Calculated properties

We ran LDA on GeS2 (I-42d) (-1% biaxial strain in the (100) plane) and found that its hole effective mass mh* harmonically averaged over directions is 0.501 m_e, its total energy per atom referenced to zero strain is 1.075 meV per atom and its mean in-plane stress (negative in compression) is -0.816 GPa.